First-principles data

Compound & Symmetry & Case & Method & Surface energy [J/m²] \\
\hline
(110) NiMoNb2 surface & P4/mmm, tetragonal & 4.5 Å thick layer & MACE-MPA-0 (machine-learned potential) & 1.97 \\